| Crystal | Symmetry | Case | Theory | Remark | Result |
|---|---|---|---|---|---|
| α-Ga₂O₃ | R3̄c | substitutional Cr impurity at the Ga site (Cr_Ga), neutral, 3 unpaired electrons, 1e20 defects/cm³ | PBEsol (partly with r²SCAN force constants) + T-matrix and Boltzmann transport | the same calculation in r2SCAN missed its lab check; leaves out scattering by the defect's spin or reorientation | 300 K lattice thermal conductivity k_⊥c 14.7 W/m·K; κ_ph(300 K) along c 15.3 W/m·K |
| 3C-SiC | F4̄3m | substitutional Mg impurity at the C site (Mg_C), neutral, Mg relaxed off the site, like an interstitial beside a vacancy | PBEsol (partly with r²SCAN force constants) + T-matrix and Boltzmann transport | the same calculation in r2SCAN missed its lab check; may not be converged in the phonon mesh; rough, as it's largely extrapolated to long waves; from a small supercell, whose images affect the defect strongly | lattice thermal conductivity (LTC) with 1 × 10^21 defects/cm^3 at room temperature 52.2 W/m·K |
| ZnInGaO₄ | R3m | substitutional vanadium impurity at the In site, ordered model, charge +1, 1 unpaired electron, no free-carrier scattering, 1e20 defects/cm³, averaged over directions | r²SCAN + T-matrix and Boltzmann transport | this method missed its lab check on dopants that give free carriers; the defect's scattering is probably a little low; leaves out scattering by the defect's spin or reorientation; the change in the bonds probably reaches beyond the atoms calculated; the real, disordered material conducts heat much less well | κ_lat at room temperature with the defect modeled as a pure force-constant perturbation 20.5 W/m·K |
| monoclinic HfO2 | P21/c | B on Hf's site, charge +3, B relaxed off the site, like an interstitial beside a vacancy, no free-carrier scattering, 1e20 defects/cm³, averaged over directions | r²SCAN + T-matrix and Boltzmann transport | this method missed its lab check on dopants that give free carriers; the defect's scattering is probably a little low; the host's anharmonic force constants fit less well than usual | κ_lat at room temperature with the defect modeled as a pure force-constant perturbation 8.63 W/m·K |
| β-Si₃N₄ | P6₃/m | substitutional As impurity at the Si site (As_Si), charge -3, As relaxed off the site, like an interstitial beside a vacancy, no free-carrier scattering, averaged over directions | HSE06 (partly with r²SCAN force constants) + T-matrix and Boltzmann transport | the same calculation in r2SCAN missed its lab check on dopants that give free carriers; the defect's scattering is probably a little low; this method makes the pure crystal's conductivity far too high | κ_ph (T = 300 K, n_def = 1 × 10¹⁷ cm⁻³) 203 W/m·K; k_L (300 K, defect conc. 1e18 cm⁻³) 194 W/m·K; lattice thermal conductivity at room temperature for a defect concentration of 1 × 10¹⁹ cm⁻³ 144 W/m·K; κ_latt(300 K) at a defect concentration of 1×10²⁰ cm⁻³ 61.1 W/m·K |
| zinc-blende ZnSe | F-43m | vacancy on Zn's site, charge -2, no free-carrier scattering, 1e20 defects/cm³ | HSE06 (partly with r²SCAN force constants) + T-matrix and Boltzmann transport | the same calculation in r2SCAN missed its lab check on dopants that give free carriers; the defect's scattering is probably a little low; a lower structure may have been missed; this charge state may not be the stable one | k_L (T = 300 K, boundary scattering length 20 nm) 3.08 W/m·K; k_L (T = 300 K, boundary scattering length 100 nm) 5.15 W/m·K; k_L (T = 300 K, boundary scattering length 1000 nm) 7.92 W/m·K |